First-principles data

At the r²SCAN+U level, RbCr4O8 in I4/m shows an ε_1 at 633 nm of 2.3 and an imaginary part of the dielectric constant at a wavelength of 633 nm of 1.1.

At the r2SCAN level, tetragonal Sn2AgCuBa in I-4m2, tetragonal shows a calculated band-gap energy (incl. SOC) of 0.00 eV.

At the r2SCAN level, trigonal Hf2MgSc2 in P-3m1, trigonal shows a ratio of absorption cross-section to particle volume for a small sphere suspended in water at wavelengths of 400 to 700 nm of 16 μm²/μm³ and a ratio of absorption cross-section to particle volume for a small sphere suspended in water at wavelengths of 700 to 1350 nm of 5.6 μm²/μm³.

At the r2SCAN level, hexagonal FeZr6Hf2 in P-62m, hexagonal shows a principal EFG component V_zz at the Hf site of -5.15 ×10²¹ V/m², an EFG asymmetry parameter η at the Hf site of 0.07, a magnitude of the Hf quadrupole coupling constant of 420 MHz, a max. NQR freq. (Hf) of 89.9 MHz, a principal EFG component V_zz at the Fe site of 6.95 ×10²¹ V/m² and an EFG asymmetry parameter η at the Fe site of 0.01.

At the r2SCAN level, tetragonal Pt6Rh2Fe in P4_2/mnm, tetragonal shows a Fe 3d partial density of states at the Fermi level per eV per Fe atom of 0.20, a Rh 4d partial density of states at the Fermi level per eV per Rh atom of 1.20 and a Pt 5d partial density of states at the Fermi level per eV per Pt atom of 0.72.

According to r²SCAN+U shifted to the HSE06 gap, monoclinic NH4NiGa2(PO4)3·2H2O in C2/c, monoclinic has a threshold energy for direct absorption of 1 per micrometer of 6.09 eV, a calculated onset–gap separation (E_onset − E_gap) of 0.14 eV, a threshold energy for direct absorption of 10 per micrometer of 7.88 eV, an α_dir(589 nm) of 0.00 per μm and a photovoltaic efficiency limit of a 0.5 μm film from direct optical transitions of 0.0 %.

At the r2SCAN level, monoclinic CaSr2Ba3O6 in C2/m, monoclinic shows an elastic modulus c44 of 49.6 GPa, an elastic modulus c55 of 50.1 GPa, an elastic modulus c66 of 44.2 GPa, an elastic modulus c15 of -3.6 GPa, an elastic modulus c25 of 3.6 GPa and an elastic modulus c35 of 0.0 GPa.

At the r²SCAN+rVV10 level, C14H26N2O10 in P1 shows an electron m* at 15° relative to [101] of 22 m_0 and an electron m* at 23° relative to [1−10] of 49 m_0.

According to r2SCAN, orthorhombic AlCuNi in Cmcm, orthorhombic has an elastic modulus c44 of 50.9 GPa, an elastic modulus c55 of 139 GPa and an elastic modulus c66 of 125 GPa.

At the r2SCAN level, cubic SnAgCa2 in Fm-3m, cubic shows a Ca 3d partial density of states at the Fermi level per eV per Ca atom of 0.43, an Ag 4d partial density of states at the Fermi level per eV per Ag atom of 0.046, a Sn 5s partial density of states at the Fermi level per eV per Sn atom of 0.012 and a Sn 5p partial density of states at the Fermi level per eV per Sn atom of 0.68.

According to HSE06, rhombohedral Mg3Li2Si2 in R3m, rhombohedral has a calculated band gap of 0.38 eV.

At the r²SCAN+rVV10 level, orthorhombic AuLaTe2 in Pbcm, orthorhombic shows a volume per atom of 29.2 Å³/atom.

According to r2SCAN, orthorhombic NiCo5 in Cmmm, orthorhombic has an unscreened free-electron (Drude) plasma energy of 7.29 eV, a smallest eigenvalue of the unscreened plasma frequency tensor of 7.14 eV, a lowest plasmon frequency of 12.00 eV, a −ε_1/ε_2 at 633 nm of 0.56, a percentage of solar radiation absorbed by an opaque slab of 28 % and a luminous transmittance T_lum for a 10 nm thin film of 23 %.

According to r2SCAN, hexagonal RhNi6Cr in P-6m2, hexagonal has an average interband contribution to Im(ε) in the 800–2500 nm range of 66.

At the HSE06 level, monoclinic EuNa3F7 in Cm, monoclinic shows a calculated band gap of 1.21 eV.

According to r²SCAN+rVV10, RbYbInTe3 in Cmcm has an indium 5s band centre (filled states only, Fermi level at zero) of -7.27 eV, an In 5p orbital occupancy per atom of 1.8, a Te 5s orbital occupancy per atom of 1.7, a tellurium 5s band centre (filled states only, Fermi level at zero) of -11.76 eV, a Te 5p orbital occupancy per atom of 4.6 and a tellurium 5p band centre (filled states only, Fermi level at zero) of -3.17 eV.

According to r2SCAN, Y5RuIn4 in P4/mmm has a minimum yttrium–ruthenium bond distance d_min of 2.96 Å and a minimum yttrium–indium bond distance d_min of 3.25 Å.

According to r2SCAN, trigonal Al6PtMg2 in P-3m1, trigonal has a Pt 5d partial density of states at the Fermi level per eV per Pt atom of 0.18 and an Al 3p partial density of states at the Fermi level per eV per Al atom of 0.26.

At the r2SCAN level, orthorhombic UKSbO6 in Ima2, orthorhombic shows a formation energy of -2.44 eV atom⁻¹.

According to r2SCAN, monoclinic ZnAu3Cu6 in P2_1/m, monoclinic has a D(E_F) of 0.28 per eV per atom.

According to r2SCAN, tetragonal Y4La5Ca in P4/mmm, tetragonal has a bulk modulus of 29 GPa.

According to r2SCAN, orthorhombic Os2BaSi2 in Fddd, orthorhombic has an ε″ (interband, 3 eV) of 12 and an ε″ (interband, 5 eV) of 7.6.

At the r2SCAN level, MgCu4Sn-type Ni4MgNd shows a ratio of absorption cross-section to particle volume for a small sphere suspended in water at wavelengths of 400 to 700 nm of 19 μm²/μm³ and a ratio of absorption cross-section to particle volume for a small sphere suspended in water at wavelengths of 700 to 1350 nm of 4.3 μm²/μm³.

According to r2SCAN, orthorhombic ordered Ba0.5Ca0.5Ge in Pnma, orthorhombic has a reflectance at 450 nm of 43 %, a reflectance at 550 nm of 43 %, a reflectance at 633 nm of 40 % and a reflectance at 650 nm of 40 %.